Calculated properties

[PET-OMAD-S+D3(BJ) (machine-learned potential)] Y2Sc4GaN7 [I4mm]: minimum optical phonon frequency ω_min at the Γ point (imaginary modes negative) = -154.5 1/cm
[DFT-PBEsol] trigonal TaSiC₂ [P3m1]: minimum optical phonon frequency ω_min at the Γ point (imaginary modes negative) = 58.20 1/cm
[PET-OMat-S (machine-learned potential)] CuCd [Pm-3m], +0.5% biaxial strain in the (001) plane: minimum optical phonon frequency ω_min at the Γ point (imaginary modes negative) = 152.3 1/cm
[DFT-PBE] cubic CsCaCl₃, biaxial ε∥ = +3%, (110) plane: minimum optical phonon frequency ω_min at the Γ point (imaginary modes negative) = 27.09 1/cm
[SevenNet-l3i5 (machine-learned potential)] cubic MoRu₂Al [Fm-3m]: minimum optical phonon frequency ω_min at the Γ point (imaginary modes negative) = 111.3 1/cm
[PET-MAD-S 1.6 (machine-learned potential)] rhombohedral In₄GaN₅ [R-3m]: minimum optical phonon frequency ω_min at the Γ point (imaginary modes negative) = 73.96 1/cm
[MACE-MPA-0 (machine-learned potential)] orthorhombic Pb₂PTaO₆ [Amm2]: minimum optical phonon frequency ω_min at the Γ point (imaginary modes negative) = -105.8 1/cm
[PBE+D3(BJ)] HfPtSe4 [P2/m]: minimum optical phonon frequency ω_min at the Γ point (imaginary modes negative) = -86.29 1/cm
[PET-MAD-S 1.6 (machine-learned potential)] tetragonal LaAu₂Si₂ [I4/mmm]: minimum optical phonon frequency ω_min at the Γ point (imaginary modes negative) = 49.48 1/cm
[r²SCAN+D3(BJ)-ATM] trigonal Cd₃MgZn₂O₆ [P31m]: minimum optical phonon frequency ω_min at the Γ point (imaginary modes negative) = 70.02 1/cm
[AM05] hexagonal MgSc₂C₂ [P-6m2], biaxial ε∥ = -0.5%, (0001) plane: minimum optical phonon frequency ω_min at the Γ point (imaginary modes negative) = 109.6 1/cm
[DFT-PBEsol] CsAg2In2As3 [P-4m2], +1.5% biaxial strain in the (001) plane: minimum optical phonon frequency ω_min at the Γ point (imaginary modes negative) = -87.79 1/cm